First-principles data

[PBEsol+D3] HgZn4Se4Te (Imm2), -2.4% biaxial strain in the (001) plane: effective mass of electrons = 0.07 mₑ